1. CHNH* → CH* + NH* on Ru(10-11): harmonic transition-state theory on r2SCAN+rVV10//rev-vdW-DF2 (remark: the same calculation in rev-vdW-DF2 missed its lab check on barriers) log10 of the forward rate constant in s⁻¹ (200 °C) 3.2, log10 of the forward rate constant in s⁻¹ (300 °C) 5.0, log10 of the forward rate constant in s⁻¹ (400 °C) 6.2, log10 of the backward rate constant in s⁻¹ (300 °C, per site at unit coverages) -7.2
2. the reaction MoO2(CH3)Cl* + H* → MoO2Cl* + CH4* on Mo(110): harmonic transition-state theory on r2SCAN+rVV10//rev-vdW-DF2 (remark: the same calculation in rev-vdW-DF2 missed its lab check on barriers; the saddle is only one stage's, and another may be higher; DFT didn't follow the whole path) log10 of the forward rate constant in s⁻¹ (200 °C, per site at unit coverages) 1.4, log10 of the forward rate constant in s⁻¹ (300 °C, per site at unit coverages) 3.6, log10 of the forward rate constant in s⁻¹ (400 °C, per site at unit coverages) 5.1, log10 of the backward rate constant in s⁻¹ (300 °C, per site at unit coverages) 5.7